{"formula": "bare Ru(0001)", "case": "ordered monolayer of the thiol C7H8S (R-SH → RS* + ½ H2, R = benzyl), 3.17 molecules per nm², 1 per cell", "xc": "rev-vdW-DF2", "remark": "not checked against measurements", "energy of reaction per attached molecule starting from the unfunctionalised substrate and the gas (negative if downhill) [eV]": -2.64, "areal reaction energy ΔE/A (uncoated surface and gas as reference, ΔE < 0 favorable) [eV/nm²]": -8.4, "bare-surface work function Φ_0 [eV]": 5.35}
{"formula": "TiO2 in the brookite structure with substitution of 1 Hf for Ti per 8 f.u.", "case": "stress-free", "xc": "r2SCAN+rVV10", "remark": "this method missed its lab check; these methods wrongly put other TiO2 phases below rutile; the brookite cell's phonons weren't tested", "E_rel (rutile reference) [meV per formula unit]": -20.3}
{"formula": "gallium zinc oxide (amorphous, 1 Ga per 5 Zn)", "case": "Ga atom (neighbours O at 1.82, 1.84, 1.86 and 1.88 Å; nearest metal Zn at 2.80 Å; 2.32 Å from the defect) at an O vacancy (charge +1; the missing O was bonded to 1 Ga and 3 Zn; nearest metals Zn at 1.4 Å, Zn at 2.1 Å, Zn at 2.2 Å, Ga at 2.3 Å and Zn at 3.4 Å)", "xc": "HSE06 on r2SCAN geometries", "remark": "not checked against measurements; a learned potential made the glass; this method's Ga and In couplings were 30 to 70% too small in two measured radicals; the isotropic part lacks core polarization; this form is never the stable one in HSE06", "isotropic ⁶⁹Ga hyperfine interaction A_iso [MHz]": -37.1, "smallest-magnitude principal value of the ⁶⁹Ga hyperfine tensor [MHz]": -35.2, "intermediate-magnitude principal value of the ⁶⁹Ga hyperfine tensor [MHz]": -37.9, "⁶⁹Ga hyperfine coupling A_zz (largest-magnitude principal value) [MHz]": -38.1}
{"formula": "O adatom on fcc Cu(111), one per surface cell", "case": "89 Å² surface cell", "xc": "r2SCAN meta-GGA", "remark": "not checked against measurements", "share of surface-reflected electrons that conserve k∥": 0.57, "electron interband reflection coefficient": 0.00}
{"formula": "zincblende GeSi", "case": "N at the Ge position (NGe)", "xc": "r2SCAN meta-GGA", "Bader charge on N for defect charge state q = 0 [e]": -2.24, "Bader charge on N for defect charge state q = -1 [e]": -2.30}
{"formula": "silicon-doped GaAs (F-43m) with a dopant concentration of 6.9×10²⁰ atoms/cm³ (3.12% of the arsenic replaced)", "case": "periodic array of neutral dopants, at the undoped r2SCAN lattice, no spin-orbit coupling", "xc": "r2SCAN meta-GGA", "remark": "not checked against measurements", "Fermi-surface band velocity as a fraction of the undoped band's, corrected for folding by the dopant superlattice": 1, "fraction of spectral weight remaining in the unfolded band at the Fermi surface (FS) [%]": 92, "Si-projected weight of the band at E_F [%]": 4.2, "projected weight of the undoped band on the atom to be replaced, at the Fermi surface [%]": 2.3}
{"formula": "porous OSG low-k dielectric (SiCOH) with Si:CH3 = 3:2 (represented by Si27C18O45H54)", "case": "one Cl2 molecule, at one cell's bottleneck, centred 2.44 Å from the nearest atom of the undisturbed glass, closest contact Cl to H 2.81 Å", "xc": "transition-state theory on r2SCAN+rVV10", "remark": "not checked against measurements; the glass is a bond-switching model; may hold only below about 10^4 Pa; for the intact gas, which may also react with the glass; uncertain by an order of magnitude or more; a real film may be far more permeable", "log₁₀[P/(mol m⁻¹ s⁻¹ Pa⁻¹)] (that cell, dilute gas, 25 °C)": -11.5}
{"formula": "O in place of one Al atom in the top plane of the Al/Ru-terminated RuAl(110) surface", "case": "O relaxes off the site", "xc": "rev-vdW-DF2", "remark": "this method missed its lab check on pure metals; metastable, as the impurity lies lower away from the site", "O-for-Al substitutional energy with μ(O) = E(H2O, gas) − E(H2, gas) and μ(Al) = E(solid Al) per atom [eV]": 2.47, "energy of segregation from the corresponding site 4.2 Å deep to this site (negative if favorable) [eV]": -2.08}
{"formula": "zincblende GaP", "sg": "F-43m", "case": "O at the P position (OP), charge -1, no free-carrier scattering", "xc": "HSE06 (partly with r2SCAN force constants) + T-matrix and Boltzmann transport", "remark": "the same calculation in r2SCAN missed its lab check on dopants that give free carriers; the defect's scattering is probably a little low; from a small supercell, whose images affect the defect strongly", "defect concentration at which κ_latt(300 K) is 10% below its defect-free value [cm^-3]": 1.8e+18, "defect concentration at which κ_latt(300 K) is 50% below its defect-free value [cm^-3]": 3.3e+19}
{"formula": "HfSiO4", "sg": "I4_1/amd", "case": "Hf vacancy (VHf), charge -1, spin 1/2, about C1 symmetry, nucleus: Hf with 8 O at 2.09 to 2.28 Å, 4.23 Å from the atom with the most spin", "xc": "DD-PBE0 on HSE06 geometries", "remark": "this charge is never the stable one; the isotropic part lacks core polarization", "isotropic hyperfine coupling constant of ¹⁷⁷Hf [MHz]": -1.17, "¹⁷⁷Hf dipolar HFC A_dip (A∥ = A_iso + 2A_dip) [MHz]": 0.12}
{"formula": "wurtzite Al0.75Sc0.25N with In on 8.33% of the cation sites", "case": "stress-free, one quasi-random Al32Sc12In4N48 cell", "xc": "DFT-LDA", "remark": "the same calculation in r2SCAN+rVV10 missed its lab check", "electromechanical coupling factor kt² [%]": 16.0}
{"formula": "interstitial O in amorphous In-Zn oxide (In:Zn = 5:1)", "case": "at a site where it rests at charge 0 as a peroxide ion, with O bonded to Zn at 2.05 Å, In at 2.30 Å, In at 2.37 Å, and O bonded to In at 2.12 Å, In at 2.23 Å, In at 2.39 Å", "xc": "HSE06 (relaxed in HSE06)", "remark": "a learned potential made the glass; not checked against measurements, and a related check on crystals missed; one site in one model", "charge-state transition level (0/2−) referenced to the VBM [eV]": 1.39}